DFT results

We ran PBEsol on the band of the O-H stretch of OH bonded to Si (one mode per cell) at the reacting site after the step Mg-O-H* + HfCl4 → Mg-O-HfCl3* + HCl (earlier: MgCp2 binds at O-H and loses Cp as CpH, then H2O replaces the grafted group's Cp with OH, releasing CpH) on OH-terminated α-cristobalite SiO2(101) with 4.9 single Si-OH groups per nm² (supercell cross-section 1.6 nm²) (remark: not checked against measurements; the product may have lower forms; rough, from few k-points) and found that its infrared band strength per cell, summed over the two in-plane axes is 5.9 km/mol.
When the band of the bend of NH bonded to two Si (mixed with the rock of NH2 bonded to Si; the lower in wavenumber of 2 such; one mode per cell) at the reacting site before the step N-MoF5* + NH3 → N-MoF4(NH2)* + HF (earlier: MoF6 binds at N-H and loses F as HF; one surface proton had also moved) on (0001) surface of β-Si3N4 bearing 6.0 NH2 and 6.0 NH per square nanometer (supercell cross-section 1.5 nm²) is calculated with rev-vdW-DF2 (remark: not checked against measurements), the out-of-plane IR intensity per cell is 0.1 km/mol.
We ran PBEsol on the band of the rock of CH2 bonded to C and three Ru (one mode per cell) at the reacting site before the step Et* + H* → C2H6 (earlier: C2H6 dissociates at a bond to H) on bare Ru(0001) (1.0 nm² cell) (remark: not checked against measurements) and found that its out-of-plane IR intensity per cell is 0.0 km/mol.
We ran r2SCAN+rVV10 on the band of the Si-H stretch of SiH2 bonded to C and Si (2 modes per cell) at the reacting site after the step SiH3CH3(g) → SiH2CH3* + H* (at the two atoms of one dimer (bare Si and bare Si)) on clean, 2×1-reconstructed (001) face of silicon (supercell cross-section 2.4 nm²) (remark: not checked against measurements; the product may have lower forms) and found that its out-of-plane IR intensity per cell is 14 km/mol.